First-principles data

When the recoil ejection of Al from the surface of (111)-oriented aluminum with 7.3 × 10¹⁴ oxygen atoms/cm² added to its bare surface (Al launched straight out along the surface normal, E_recoil = 7.078 eV, 8×Al-Al + 2×Al-O bonds, 0.70 Å under the highest atom, A = 0.83 nm², T = 0 K, one run) is calculated with r²SCAN molecular dynamics, the local moment μ_Al (within atomic spheres, t = 7.66 fs) is 0.00 Bohr magnetons, the local moment μ_Al (within atomic spheres, t = 15.56 fs) is 0.00 Bohr magnetons, the local moment μ_Al (within atomic spheres, t = 22.34 fs) is 0.00 Bohr magnetons, the local moment μ_Al (within atomic spheres, t = 31.13 fs) is 0.00 Bohr magnetons, the local moment μ_Al (within atomic spheres, t = 41.13 fs) is 0.00 Bohr magnetons and the local moment μ_Al (within atomic spheres, t = 50.77 fs) is 0.00 Bohr magnetons.